Computed values

compound  symmetry  system  functional  remark  result
BaOsF6  R-3m, no. 166  (11-20) face, 7.5 Å film  r2SCAN+rVV10  -  largest spin moment on one atom 1.176 μB
SnGe6S5Te2  Imm2  -  r2SCAN  -  energy of formation -0.12 eV/atom
Pb3Sn2Se5  Immm, no. 71  (100) face, 8.5 Å film  GAM  doubtful: it includes the strain energy of another functional's geometry  surface energy 0.08 J/m2
Te2Se  P63mc, no. 186  ultrathin sheet, 1 layer  HSE06+D3(BJ)  doubtful  ionization energy 5.95 eV
MgPtPdGe  F-43m  neutral Pt vacancy, 32-atom cell  r2SCAN  -  density of states within about 0.4 eV of the Fermi level 0.418 states/eV per atom
InAlPAs  P-4m2, no. 115  Si at the P position (Si_P), 1 in 8  r2SCAN  -  lattice constant a 4.078 Å; lattice constant c 11.72 Å; mean distance from the doped site to its 4 nearest neighbours 2.515 Å; change in volume per atom 0.673 %
Ti2Cl3Br3  P-62m, no. 189  -  HSE06+D3(BJ)  doubtful  computed widest gap near the Fermi level 1.636 eV
Cd3SeTe2  Cc, no. 9  -  r2SCAN  -  lattice constant a 7.855 Å; lattice constant b 13.61 Å; lattice constant c 7.851 Å
vysotskite (PdS)  P42/m, no. 84  -  r2SCAN+SOC  -  computed gap between filled and empty levels 0.166 eV
SrMgAg5  -  slab model of the (100) surface, about 7 Å thick, with Li for the outermost Ag  r2SCAN  -  work function 2.80 eV
HfPt2S6  R-3, no. 148  Bi at the Hf position (Bi_Hf), 1 in 4  revPBE0  -  largest spin moment on one atom 0.088 μB
Bi3AsSe2  C2/c, no. 15  -  HSE06  -  density of states within about 0.4 eV of the Fermi level 0.459 states/eV per atom
Cr2Co5NiS8  I-4m2, no. 119  -  PET-OMat-S (machine-learned potential)  -  volume 17.1 Å³/atom
Fr2MgSe2  Ibam, no. 72  -  MS-PBEl  -  hole mass (harmonic mean over directions) 1.537 m_e
Rb4Sn2Te9I  Cm, no. 8  middle pair  PBEsol  doubtful  interaction energy of the pair (negative for attraction) 0.122 eV
AlP3  R-3m, no. 166  (0001) face, 9.1 Å film  r2SCAN  -  computed smallest direct gap 0.856 eV
BiSb3Te6  P21/m, no. 11  (010) face, 6.4 Å film  HSE06  doubtful  electron affinity 4.14 eV
Sc4AuGa3  P4/mmm, no. 123  -  PBEsol  -  density of states within about 0.4 eV of the Fermi level 0.674 states/eV per atom
PdF4  I41md, no. 109  Ag at the Pd position (Ag_Pd), 1 in 8  r2SCAN  -  net spin moment of the cell 1 μB; largest spin moment on one atom 0.275 μB
Zr3Co2Cu  P4/mmm, no. 123  (110) face, 6.7 Å film  EAM (force field)  -  surface energy 2.01 J/m2
BaAuSn3  I4mm, no. 107  -  HSE12+SOC  -  density of states within about 0.2 eV of the Fermi level 0.187 states/eV per atom
Mg2Nb2O7  P-1, no. 2  neutral Mg antisite on the Nb site (Mg_Nb) (6-fold site), 44-atom cell, from the pure elements  HSE06  -  defect formation energy 8.39 eV
Rb2AgCoCl6  Fm-3m, no. 225  O at the Cl position (O_Cl), 1 in 24  r2SCAN+rVV10  doubtful: the run may have ended in a false, metastable or unconverged electronic or spin state  net spin moment of the cell 9 μB; largest spin moment on one atom 2.273 μB
Ta3Al2C  P4132, no. 213  Ge at the Ta position (Ge_Ta), 1 in 12  GAM  -  computed gap between filled and empty levels 0.000 eV